{"formula": "Sc8GeAs5", "sg": "I-4", "xc": "DFT-r2SCAN", "saturation magnetisation μ_0M_s [T]": 0.20, "spin polarization at E_F [%]": 45}
{"formula": "calcium magnesium platinum oxide (Ca2MgPtO6)", "sg": "P21/c", "xc": "DFT-r2SCAN", "saturation magnetisation μ_0M_s [T]": 0.20, "spin polarization at E_F [%]": -88}
{"formula": "potassium barium molybdenum fluoride (KBaMoF6)", "sg": "P-31c", "xc": "r2SCAN+U", "saturation magnetisation μ_0M_s [T]": 0.22}
{"formula": "chromium niobium sulfide (Cr3NbS8)", "sg": "R-3m", "xc": "DFT-r2SCAN", "saturation magnetisation μ_0M_s [T]": 0.36, "spin polarization at E_F [%]": 84}
{"formula": "Cr-Ni compound CrNi3", "sg": "I4/mmm", "xc": "DFT-r2SCAN", "saturation magnetisation μ_0M_s [T]": 0.10, "spin polarization at E_F [%]": -24}
{"formula": "MnSeF", "sg": "P3m1", "xc": "r2SCAN+rVV10", "saturation magnetisation μ_0M_s [T]": 0.89, "spin polarization at E_F [%]": 100}
{"formula": "Sc-Cu compound Sc5Cu", "sg": "C2/m", "xc": "DFT-r2SCAN", "saturation magnetisation μ_0M_s [T]": 0.11, "spin polarization at E_F [%]": 8}
{"formula": "Sr6YMnB6O18", "sg": "P-1", "xc": "r2SCAN+U", "saturation magnetisation μ_0M_s [T]": 0.12}
{"formula": "CsNpVI6", "sg": "P312", "xc": "r2SCAN+U", "saturation magnetisation μ_0M_s [T]": 0.18}
{"formula": "Rb4Y3PuSe8", "sg": "R-3m", "xc": "r2SCAN+rVV10", "saturation magnetisation μ_0M_s [T]": 0.12}
{"formula": "CeRbSiS4", "sg": "P21", "xc": "r2SCAN+rVV10", "saturation magnetisation μ_0M_s [T]": 0.063}
{"formula": "potassium strontium neptunium oxide (K2Sr2NpO6)", "sg": "C2/m", "xc": "r2SCAN+U", "saturation magnetisation μ_0M_s [T]": 0.056}